Calculated properties

According to TASK, trigonal Ba2PbS3 [P-3m1, No. 164] (remark: doubtful) has a hole effective mass (harmonic mean over directions) of 1.049 m_0.

According to rVV10, monoclinic CH3Cl [P21/c, No. 14] (pressurized to 4 GPa) has a calculated density of 1.763 g/cc, a mean nearest-neighbor separation of 1.232 Å, a minimum first-shell coordination distance d_min of Cl of 1.800 Å, a distance from Cl to its farthest first-shell neighbor of 1.800 Å and a relative change in volume ΔV/V0 of -21.45 %.

At the DFT (r2SCAN) level, rhombohedral MgNiO6Sn2 [R3, No. 146] (AFM, alternating (10-11) planes) shows a calculated bandgap energy of 2.2 eV.

According to DFT (PBEsol), cubic Ni7W [Fm-3m, No. 225] (uniaxial strain ∥ [111]: +1.6%) has an a-axis length of 7.078 Å, a calculated density of 11.14 g/cc, a mean nearest-neighbor separation of 2.486 Å, a minimum first-shell coordination distance d_min of W of 2.486 Å, a distance from W to its farthest first-shell neighbor of 2.519 Å and an avg. transverse strain εT of -0.375 %.

According to HSEsol, orthorhombic BeSiN2 [Pna21] (+1.5% biaxial strain in the (001) plane, other dimensions held) has a calculated minimum direct band gap of 6.593 eV.

According to DFT (r2SCAN), tetragonal Ni2RuSi5Ti2 [I4mm, No. 107] (ordered, space group I4mm, 56% unlike pairs) has an enthalpy of formation of -0.4 eV atom⁻¹.

According to HSE06+D3, C5H14ClN3 [P21/c] (at 2 GPa) has a distance from Cl to its farthest first-shell neighbor of 2.279 Å and a relative change in volume ΔV/V0 of -10.76 %.

According to mBEEF, orthorhombic Ca2O3Ta [Immm, No. 71] (pressurized to 16 GPa) has an average volume per atom of 11 Å³/atom.